First-principles data

## Li2TaOsO6 (space group R3)
PBE results
electronic DOS g(EF): 0.475 states/eV per atom
DOS spin polarization near EF: 52.48 %
largest atomic spin magnetic moment: 1.323 Bohr magnetons

## NbWSi4 (space group F222)
PBEsol results
electronic DOS g(EF): 0.487 states/eV per atom

## CoNi2Si6 (space group Immm)
PBEsol results
electronic DOS g(EF): 0.144 states/eV per atom

## Ni2AgSn (space group Fm-3m), (111) biaxial strain, ε = +1.6%
revPBE results
electronic DOS g(EF): 0.606 states/eV per atom
mean carrier speed at the Fermi energy: 5.908 10⁵ m/s

## In2SbBi (space group P4mm), pressurized to 3 GPa
revPBE results
remark: doubtful
electronic DOS g(EF): 0.333 states/eV per atom
mean carrier speed at the Fermi energy: 6.987 10⁵ m/s

## VNiCu (space group Imm2), uniaxial strain ∥ [001]: +3%
LDA results
electronic DOS g(EF): 0.677 states/eV per atom
mean carrier speed at the Fermi energy: 3.445 10⁵ m/s
E_strain: 8.000 meV/atom
longitudinal stress in uniaxial tension (+) or compression (−): 7.325 GPa

## AuHgPb8 (space group C222), using the AuHgSn8 cell parameters
r2SCAN results
remark: doubtful
electronic DOS g(EF): 0.309 states/eV per atom

## TiMoS4 (space group P-6m2), pressurized to 0.5 GPa
r2SCAN+D3(BJ)-ATM results
electronic DOS g(EF): 0.169 states/eV per atom

## AsGa2AlP4 (space group P-4m2)
PBEsol results
electronic DOS g(EF): 0.173 states/eV per atom

## TiSnSe4 (space group P2/m)
PBE+D3(BJ) results
electronic DOS g(EF): 0.290 states/eV per atom
GH: 17.81 GPa
Young's modulus (Voigt–Reuss–Hill average): 46.26 GPa

## HgCuTa2O6 (space group R32)
SCAN results
electronic DOS g(EF): 0.158 states/eV per atom

## MnSiS3, freestanding sheet
PBE results
electronic DOS g(EF): 0.413 states/eV per atom
DOS spin polarization near EF: -43.45 %
largest atomic spin magnetic moment: 2.423 Bohr magnetons

## Fe2Co2PdPtMnNi (space group R3m), at 6 GPa
PBE results
electronic DOS g(EF): 1.206 states/eV per atom
DOS spin polarization near EF: -62.60 %
largest atomic spin magnetic moment: 3.245 Bohr magnetons

## Ba2TiNbSe6 (space group P-3m1)
PBE results
electronic DOS g(EF): 0.132 states/eV per atom

## fcc Zn
LDA results
remark: doubtful
electronic DOS g(EF): 0.312 states/eV per atom
mean carrier speed at the Fermi energy: 13.12 10⁵ m/s

## Mn3Pd3AsP2 (space group P-62m)
PBE results
electronic DOS g(EF): 0.501 states/eV per atom
DOS spin polarization near EF: 4.35 %
largest atomic spin magnetic moment: 3.634 Bohr magnetons

## Ba2NbZrO6 (space group P4/mmm), (100) biaxial strain, ε = -4.5%
SCAN results
electronic DOS g(EF): 0.183 states/eV per atom

## SrRuO3 (space group Cmcm), pressurized to 5 GPa
LDA results
electronic DOS g(EF): 0.424 states/eV per atom

## CuBiO2 (space group P4mm)
LDA (VWN) results
electronic DOS g(EF): 0.189 states/eV per atom
mean carrier speed at the Fermi energy: 5.203 10⁵ m/s

## Co2Cu2InAl (space group P-6m2)
LDA results
electronic DOS g(EF): 0.649 states/eV per atom
DOS spin polarization near EF: -33.29 %
largest atomic spin magnetic moment: 0.904 Bohr magnetons

## GeSb (space group F-43m)
LDA (VWN) results
electronic DOS g(EF): 1.156 states/eV per atom
mean carrier speed at the Fermi energy: 4.375 10⁵ m/s

## LuNbC2 (space group R-3m)
PBEsol results
electronic DOS g(EF): 0.167 states/eV per atom
mean carrier speed at the Fermi energy: 5.256 10⁵ m/s

## ThCr2Si2-type BaNi2As2, pressurized to 16 GPa
r2SCAN results
electronic DOS g(EF): 0.496 states/eV per atom

## CdCu3O4 (space group Pm), (001) biaxial strain, ε = +2.4%
r2SCAN results
electronic DOS g(EF): 0.599 states/eV per atom